Computed values

When Cs2SSe3Sn2Sr (space group Cm) is calculated with DFT-HSE06, the mass density is 4.513 g/cm3, the mean NN distance is 2.886 Å, the lattice constant a is 18.40 Å, the lattice parameter b is 4.251 Å, the c-axis lattice parameter is 9.081 Å and the conventional unit-cell parameter β is 117.0 degrees.
We ran r²SCAN+D3(BJ) on GeSe4Sn (space group C2/m) (ε_biax = +1.5% in the (100) plane) (remark: without LO-TO splitting) and found that its ω_max(Γ) is 265 cm⁻¹.
We ran SevenNet-l3i5 (machine-learned potential) on Cu4IrMg2Pt (space group I4/mmm) and found that its lowest zone-center optical phonon frequency (negative if imaginary) is 48.71 cm⁻¹.
We ran rev-vdW-DF2 on Hf3Sb (space group Pm-3m) (remark: without LO-TO splitting) and found that its ω_max(Γ) is 158 cm⁻¹.
We ran DFT-PBEsol on MgSe (space group R3m) and found that its lowest zone-center optical phonon frequency (negative if imaginary) is 47.47 cm⁻¹, its one-third of the trace of the high-frequency dielectric tensor is 4.757, its direction-averaged n(0) is 2.181 and its extraordinary minus ordinary refractive index is 0.020. In experiments on MgSe (phase not stated), the refractive index is 2.44 (at 589 nm). In experiments on MgSe (rock-salt, Fm-3m), the electronic permittivity is 5.95.
When Li4NbO12Ta3 (space group Im-3m) is calculated with DFT-PBEsol, the V/N is 12.1 A^3/atom.
We ran DFT (LDA) on KLa2NbO6 (space group C2/m) (ε_biax = +3% in the (010) plane) and found that its calculated band gap is 3.62 eV.
We ran rVV10 on nickel gallate (NiGa2O4) (space group P-3m1) and found that its mass density is 5.432 g/cm3, its mean NN distance is 1.894 Å, its lattice constant a is 3.158 Å, its c-axis lattice parameter is 9.281 Å and its average distance from the Ni site to its 6 nearest neighbors is 2.094 Å.